Calculated properties

[r²SCAN+rVV10 with HSE06 band edges] film of hexagonal AuSn(0001) on cubic Xe(111) (remark: this method failed a lab check: a barrier's change between two metals on one substrate): Schottky barrier height for electrons = 3.24 eV, Schottky barrier height for holes = 3.73 eV
[r²SCAN+rVV10] cubic TlBr(100) on a tetragonal PbTiO3(100) substrate: work per unit area to separate the interface into two free surfaces = 0.57 J m-2, shortest nearest-neighbour distance across the interface = 2.68 Å, dipole-induced potential shift at the interface = -0.75 eV